{"compound": "threefold-coordinated Si atom bonded to two Si and one O, close to the interface of HfO2/SiO2 on Si(001)", "system": "0.5 Å into the Si from interface 4, the lower (001) face of Si against SiO2, total charge 0, reaction: Si-H + H2S → Si-SH + H2", "method": "r²SCAN+rVV10", "remark": "one path at one site in one model; not checked against measurements", "energy of the initial state with respect to a lone neutral passivated site and a free H2S molecule [eV]": -0.87, "TS energy vs. isolated neutral passivated site + H2S(g) [eV]": 0.67}